DFT results

[DFT-r2SCAN] Ta [Im-3m], uniaxial strain ε_zz, z ⊥ (111), ε_xx = ε_yy = ε_xy = 0 (remark: past the first instability in r2SCAN): min. phonon freq. (27% tensile strain, small-supercell q-points, excl. Γ acoustic modes, imaginary if < 0) = -0.84 THz, min. phonon freq. (30% tensile strain, small-supercell q-points, excl. Γ acoustic modes, imaginary if < 0) = -1.10 THz, min. phonon freq. (33% tensile strain, small-supercell q-points, excl. Γ acoustic modes, imaginary if < 0) = -1.23 THz
[DFT-r2SCAN] CoSi2 [Fm-3m], fluorite-type structure, in uniaxial strain normal to (100), lateral lattice held (remark: run without spin, though a magnetic state lies lower at the highest stress; past the first instability in r2SCAN): min. phonon freq. (27% tensile strain, small-supercell q-points, excl. Γ acoustic modes, imaginary if < 0) = -2.12 THz, min. phonon freq. (30% tensile strain, small-supercell q-points, excl. Γ acoustic modes, imaginary if < 0) = -3.36 THz, min. phonon freq. (33% tensile strain, small-supercell q-points, excl. Γ acoustic modes, imaginary if < 0) = -4.13 THz, min. phonon freq. (39% tensile strain, small-supercell q-points, excl. Γ acoustic modes, imaginary if < 0) = -5.09 THz
[DFT-r2SCAN] MgO [Fm-3m], under (110)[001] shear, all other stress components relaxed (remark: past the first instability in r2SCAN): minimum phonon frequency over q-points commensurate with a small supercell at a shear strain of 31.5% (excluding acoustic modes at Γ, imaginary given as negative) = 1.77 THz
[DFT-r2SCAN] Ir [Fm-3m], uniaxial strain ε_zz, z ⊥ (100), ε_xx = ε_yy = ε_xy = 0 (remark: past the first instability in r2SCAN): min. phonon freq. (12% tensile strain, small-supercell q-points, excl. Γ acoustic modes, imaginary if < 0) = -0.64 THz, min. phonon freq. (18% tensile strain, small-supercell q-points, excl. Γ acoustic modes, imaginary if < 0) = -3.03 THz
[DFT-r2SCAN] AlN [P6_3mc], wurtzite, uniaxial compression along [10-10], all other stress components relaxed: frequency of the softest non-translational phonon mode in a small supercell under 12% compressive strain (negative values denote imaginary modes) = 4.71 THz
[DFT-r2SCAN] Si [Fd-3m], under (111)[-1-12] shear, all other stress components relaxed (remark: past the first instability in r2SCAN): minimum phonon frequency over q-points commensurate with a small supercell at a shear strain of 24.5% (excluding acoustic modes at Γ, imaginary given as negative) = 2.83 THz
[DFT-r2SCAN] NiAl [Pm-3m], in hydrostatic tension (remark: past the first instability in r2SCAN): minimum phonon frequency over q-points commensurate with a small supercell at an average linear strain of 10% (excluding acoustic modes at Γ, imaginary given as negative) = -0.61 THz, minimum phonon frequency over q-points commensurate with a small supercell at an average linear strain of 12% (excluding acoustic modes at Γ, imaginary given as negative) = -1.76 THz
[DFT-r2SCAN] Al2O3 [R-3c], corundum structure, (11-20)[1-100] shear, all other stress components relaxed (remark: past the first instability in r2SCAN): minimum phonon frequency over q-points commensurate with a small supercell at a shear strain of 17.5% (excluding acoustic modes at Γ, imaginary given as negative) = 4.64 THz
[DFT-r2SCAN] InP [F-43m], [111] tensile test at a constant confining pressure of 4 GPa, other stresses relaxed, stress and strain measured from the hydrostatically compressed state: min. phonon freq. (10% tensile strain, small-supercell q-points, excl. Γ acoustic modes, imaginary if < 0) = 1.73 THz, min. phonon freq. (15% tensile strain, small-supercell q-points, excl. Γ acoustic modes, imaginary if < 0) = 1.42 THz
[DFT-r2SCAN] Ga2O3 [C2/m], β-Ga₂O₃-type cell with a longest and b shortest, β = 104°, strain applied only perpendicular to the (100) planes, transverse dimensions held constant (remark: past the first instability in r2SCAN): min. phonon freq. (9% tensile strain, small-supercell q-points, excl. Γ acoustic modes, imaginary if < 0) = 2.14 THz
[DFT-r2SCAN] NiSi [Pnma], MnP-type, b < a < c, uniaxial tension along [100], all other stress components relaxed: min. phonon freq. (3.8% tensile strain, small-supercell q-points, excl. Γ acoustic modes, imaginary if < 0) = 3.88 THz
[DFT-r2SCAN] TiN [Fm-3m], under a constant hydrostatic pressure of 4 GPa, in tension along [100], other stresses relaxed, stress and strain counted from the hydrostatic state: min. phonon freq. (7.5% tensile strain, small-supercell q-points, excl. Γ acoustic modes, imaginary if < 0) = 1.28 THz
[DFT-r2SCAN] RuAl [Pm-3m], [111] tensile test at a constant confining pressure of 8 GPa, other stresses relaxed, stress and strain measured from the hydrostatically compressed state (remark: run without spin, though a magnetic state lies lower at the highest stress): min. phonon freq. (10% tensile strain, small-supercell q-points, excl. Γ acoustic modes, imaginary if < 0) = 2.80 THz, min. phonon freq. (12.5% tensile strain, small-supercell q-points, excl. Γ acoustic modes, imaginary if < 0) = 1.92 THz
[DFT-r2SCAN] Pt [Fm-3m], under (111)[1-10] shear, all other stress components relaxed (remark: a lower, probably false magnetic state was set aside): minimum phonon frequency over q-points commensurate with a small supercell at a shear strain of 3.5% (excluding acoustic modes at Γ, imaginary given as negative) = 1.99 THz
[DFT-r2SCAN] BAs [F-43m], under uniaxial tension along [111], all other stress components relaxed: min. phonon freq. (12.5% tensile strain, small-supercell q-points, excl. Γ acoustic modes, imaginary if < 0) = 4.55 THz
[DFT-r2SCAN] LiTaO3 [R3c], LiNbO3 structure, sheared on the (11-20) plane in the [1-100] direction, all other stresses zero: min. optical phonon freq. (Γ point, 10.5% shear strain, imaginary if < 0) = 4.22 THz, min. optical phonon freq. (Γ point, 14% shear strain, imaginary if < 0) = 3.61 THz
[DFT-r2SCAN] BN [F-43m], in shear on (111) along [11-2], other stresses relaxed: minimum phonon frequency over q-points commensurate with a small supercell at a shear strain of 30.6% (excluding acoustic modes at Γ, imaginary given as negative) = 13.96 THz
[DFT-r2SCAN] ZnO [P6_3mc], wurtzite phase, under uniaxial tensile stress in the [10-10] direction: min. phonon freq. (13.8% tensile strain, small-supercell q-points, excl. Γ acoustic modes, imaginary if < 0) = 2.16 THz
[DFT-r2SCAN] GaAs [F-43m], under (111)[-1-12] shear, all other stress components relaxed: minimum phonon frequency over q-points commensurate with a small supercell at a shear strain of 28% (excluding acoustic modes at Γ, imaginary given as negative) = 1.34 THz
[DFT-r2SCAN] LiNbO3 [R3c], LiNbO3-type structure, in biaxial tension in (10-10), equal strains in the plane, free along its normal: minimum phonon frequency over q-points commensurate with a small supercell at a biaxial strain of 6% (excluding acoustic modes at Γ, imaginary given as negative) = 2.43 THz
[DFT-r2SCAN] MoSi2 [I4/mmm], C11b structure, (110)[1-11] shear, all other stress components relaxed: minimum phonon frequency over q-points commensurate with a small supercell at a shear strain of 21% (excluding acoustic modes at Γ, imaginary given as negative) = 1.32 THz
[DFT-r2SCAN] GaN [P6_3mc], wurtzite phase, tensile loading along [2-1-10] at a fixed pressure of −2 GPa, remaining stresses relaxed, stress and strain measured from the hydrostatically loaded crystal: min. phonon freq. (22.5% tensile strain, small-supercell q-points, excl. Γ acoustic modes, imaginary if < 0) = 2.53 THz
[DFT-r2SCAN] C [Fd-3m], isotropic in-plane tensile strain, (100) orientation, out-of-plane lattice spacing optimized: minimum phonon frequency over q-points commensurate with a small supercell at a biaxial strain of 20% (excluding acoustic modes at Γ, imaginary given as negative) = 12.15 THz
[DFT-r2SCAN] Ru [P6_3/mmc], under (11-22)[11-2-3] shear, all other stress components relaxed: minimum phonon frequency over q-points commensurate with a small supercell at a shear strain of 14% (excluding acoustic modes at Γ, imaginary given as negative) = 2.37 THz
[DFT-r2SCAN] CdTe [F-43m], under uniaxial tension along [100], all other stress components relaxed: min. phonon freq. (25% tensile strain, small-supercell q-points, excl. Γ acoustic modes, imaginary if < 0) = 0.77 THz, min. phonon freq. (30% tensile strain, small-supercell q-points, excl. Γ acoustic modes, imaginary if < 0) = 0.72 THz
[DFT-r2SCAN] HfO2 [P2_1/c], baddeleyite, a < b < c, β = 100°, uniaxial tensile stress along [101]: min. phonon freq. (5% tensile strain, small-supercell q-points, excl. Γ acoustic modes, imaginary if < 0) = 2.44 THz
[DFT-r2SCAN] TaN [P-6m2], WC prototype, [0001] tensile loading, all other stresses zero (remark: past the first instability in r2SCAN): min. phonon freq. (17.5% tensile strain, small-supercell q-points, excl. Γ acoustic modes, imaginary if < 0) = -6.40 THz, min. phonon freq. (27.5% tensile strain, small-supercell q-points, excl. Γ acoustic modes, imaginary if < 0) = -14.30 THz
[DFT-r2SCAN] Si3N4 [P63/m], β-Si3N4-type structure, in tension along [10-11], other stresses relaxed: lowest phonon frequency (of the zone-centre optical modes, negative if imaginary, at 22.5% tensile strain) = 4.54 THz
[DFT-r2SCAN] Cu [Fm-3m], [100] tensile test at a constant confining pressure of 4 GPa, other stresses relaxed, stress and strain measured from the hydrostatically compressed state (remark: past the first instability in r2SCAN): min. phonon freq. (10% tensile strain, small-supercell q-points, excl. Γ acoustic modes, imaginary if < 0) = 2.24 THz, min. phonon freq. (12.5% tensile strain, small-supercell q-points, excl. Γ acoustic modes, imaginary if < 0) = 1.78 THz, min. phonon freq. (20% tensile strain, small-supercell q-points, excl. Γ acoustic modes, imaginary if < 0) = -1.12 THz, min. phonon freq. (32.5% tensile strain, small-supercell q-points, excl. Γ acoustic modes, imaginary if < 0) = -2.69 THz
[DFT-r2SCAN] Al [Fm-3m], under a constant hydrostatic pressure of 8 GPa, in tension along [100], other stresses relaxed, stress and strain counted from the hydrostatic state: min. phonon freq. (12.5% tensile strain, small-supercell q-points, excl. Γ acoustic modes, imaginary if < 0) = 2.63 THz, min. phonon freq. (15% tensile strain, small-supercell q-points, excl. Γ acoustic modes, imaginary if < 0) = 1.74 THz
[DFT-r2SCAN] La2O3 [P-3m1], A-type structure, in tension along [10-10], other stresses relaxed: min. phonon freq. (22.5% tensile strain, small-supercell q-points, excl. Γ acoustic modes, imaginary if < 0) = -0.35 THz
[DFT-r2SCAN] Ge [Fd-3m], under uniaxial tension along [210], all other stress components relaxed: min. phonon freq. (17.5% tensile strain, small-supercell q-points, excl. Γ acoustic modes, imaginary if < 0) = 1.99 THz